crystal; symmetry; system; theory; remark; result; measured
Ta2Be17; #166; neutral Be-on-Ta antisite (BeTa), 38-atom cell; HSE06; -; density of electronic states g(E) within roughly 0.4 eV on either side of the Fermi level 0.124 states/eV per atom; -
CsTe4; P21/c; neutral Cs vacancy, 40-atom cell, Cs-rich; HSE06; doubtful: it includes the strain energy of another functional's geometry; formation energy E_f 2.97 eV; -
FeMnYGe2; #119; (100) face, 5.8 Å film; r2SCAN+rVV10; -; net spin moment 1.16 μ_B/atom; -
Pt3TeSSe4; P3m1; Bi substituting for Se (site 4 of 4), 1 in 16; optB88-vdW; doubtful: it includes the strain energy of another functional's geometry; energy of substitution 0.46 eV; -
CoLaN3; #12; Fe substituting for Co (FeCo), 25% Fe; r²SCAN; doubtful; "total magnetic moment per cell 1 μ_B; highest spin magnetic moment among all atomic sites 1.662 μ_B"; -
Al3MnBa; #221; -; PBEsol; -; calculated Eg 0.00 eV; -
GaAg8; #139; neutral Ga-on-Ag antisite (GaAg) (next to 10 Ag and 2 Ga), 27-atom cell; r²SCAN; -; "mean outward relaxation of the nearest neighbours around the defect -0.007 Å; maximum change in position of a host atom 0.048 Å"; -
L12 Fe3Ge; -; Co substituting for Ge (CoGe), 1 in 8; PBEsol+DMFT; -; "largest lasting magnetic moment of any d shell in the paramagnetic regime 1.724 μ_B; largest instantaneous d-shell magnetic moment 2.299 μ_B"; -
AuMn4C2As; #187; -; MACE-MPA-0 (machine-learned potential); -; "modulus of rigidity (Hill average) 42.88 GPa; modulus of elasticity (Hill average) 111.2 GPa; C11 178.6 GPa; C12 75.09 GPa; C13 45.43 GPa; C33 142.8 GPa"; -
NiCo3Fe3; #160; -; SevenNet-l3i5 (machine-learned potential); -; "C44 87.23 GPa; Poisson's ratio (Voigt–Reuss–Hill average) 0.281; longitudinal sound velocity vl (polycrystalline) 6.179 km s⁻¹; polycrystalline transverse sound velocity 3.411 km s⁻¹; elastic Debye temperature θD 509.4 K"; -
Ga2In4P3Sb3; #5; neutral P-on-In antisite (PIn) (site 2 of 2), 24-atom cell; LDA; -; calculated energy gap between occupied and unoccupied states 0.000 eV; -
CaYIr; -; (110) film, about 7 Å thick, with Mg for the outermost Ca; r²SCAN; -; WF 3.39 eV; -
ordered Hf0.25Zr0.75CoNiZn; #215; -; HSE06; doubtful: it includes the strain energy of another functional's geometry; alloy formation enthalpy from the F-43m parent compounds ZrCoNiZn and HfCoNiZn 0.192 meV per atom; -
wurtz-kesterite ZnLi2GeSe4; -; -; LDA; -; "calculated maximum bandgap in the neighbourhood of the Fermi energy 1.816 eV; calculated energy gap between occupied and unoccupied states 1.816 eV"; band gap 2.5 eV (monoclinic, approximate value)
ordered Cd0.2Zn0.8S0.8Se0.2; #119; P substituting for Se (PSe), 1 in 5; HSE06; doubtful: it includes the strain energy of another functional's geometry; energy of substitution 2.84 eV; -
IrTaTi2; -; thin film exposing the (110) face, about 9 Å thick; GAM; -; calculated Eg 0.00 eV; -
Ba2AgIn2; C2/m; -; PBEsol; -; atomic volume 31.1 Å³ per atom; -
GaMnV; #107; neutral Ga vacancy (Vac_{Ga}), 27-atom cell; PBEsol; -; density of electronic states g(E) within roughly 0.4 eV on either side of the Fermi level 0.809 states/eV per atom; -
Sn4Cu3CaO12; #204; neutral Cu vacancy (VCu), 40-atom cell; r²SCAN; -; "total magnetic moment per cell 3 μ_B; highest spin magnetic moment among all atomic sites 0.678 μ_B"; -
Fe3Sc; #166; Al substituting for Fe (AlFe) (site 2 of 3), 11.1% Al; PBEsol+DMFT; -; "largest lasting magnetic moment of any d shell in the paramagnetic regime 1.249 μ_B; largest instantaneous d-shell magnetic moment 2.147 μ_B"; -
Zr2InN; Cmcm; (001) surface, 9.2 Å film; HSEsol; doubtful: it includes the strain energy of another functional's geometry; E_surf 1.44 J/m2; -
PtSrBa; #156; neutral Sr vacancy (VSr), 27-atom cell, from the pure elements; PET-OMAD-S (machine-learned potential); -; formation energy E_f 2.36 eV; -
FeBaTeO6; #149; -; PBEsol; doubtful; "modulus of rigidity (Hill average) 43.04 GPa; modulus of elasticity (Hill average) 113.0 GPa; C11 209.9 GPa; C12 98.87 GPa; C13 55.60 GPa; C33 120.8 GPa"; -
Ru6Ta5Zr; #10; (001) face, 6.8 Å film; r²SCAN; -; WF 4.70 eV; -
Ir5Fe4V4; #87; (100) face, 14.1 Å film; PBEsol; doubtful; "density of electronic states g(E) within roughly 0.2 eV on either side of the Fermi level 1.019 states/eV per atom; electron spin polarization in an energy window around EF -8.64 %; highest spin magnetic moment among all atomic sites 2.108 μ_B"; -
BiSc3Te2; #139; (110) face, 8.8 Å film; r2SCAN+D3(BJ)-ATM; -; E_surf 0.54 J/m2; -
La8AsP3Se4; #5; -; PBEsol; -; "density of electronic states g(E) within roughly 0.4 eV on either side of the Fermi level 0.405 states/eV per atom; alloy formation enthalpy from the C2/c parent compounds La2AsSe and La2PSe 0.693 meV per atom"; -
ordered In0.25Ga0.75As; #6; neutral As-on-In antisite (AsIn), 32-atom cell, from the pure elements; HSE06; doubtful: it includes the strain energy of another functional's geometry; formation energy E_f 1.99 eV; -
In4CuPt2; #166; (11-20) face, 8.6 Å film; HSE06; -; calculated Eg 0.00 eV; -
Co4FeTa; #216; neutral Ta vacancy (VTa), 24-atom cell; HISS; -; "density of electronic states g(E) within roughly 0.4 eV on either side of the Fermi level 0.368 states/eV per atom; electron spin polarization in an energy window around EF -30.77 %; total magnetic moment per cell 39.64 μ_B; highest spin magnetic moment among all atomic sites 3.120 μ_B"; -
chalcopyrite GaCuTe2; -; Sb substituting for Cu (SbCu), 1 in 8; MACE-MPA-0+D3(BJ) (machine-learned potential); -; energy of substitution 2.28 eV; -
CrWNb2C2; #99; (110) face, 6.7 Å film; HISS; doubtful: it includes the strain energy of another functional's geometry; E_surf 2.43 J/m2; -